## zinc-blende CdTe, indium dopant on a cadmium site neighboring a vacant tellurium site, charge -1, atom: Te with 3 Cd at 2.80 to 2.83 Å and 1 In at 3.10 Å, 3.1 Å from the defect
r2SCAN ΔSCF results
remark: such values missed their lab check, which had only other elements
core-level Te 3d binding-energy shift (relative to the perfect crystal): -0.49 eV
initial-state part of the Te 3d shift (relative to the perfect crystal): -0.43 eV
final-state (screening) part of the Te 3d shift (relative to the perfect crystal): -0.06 eV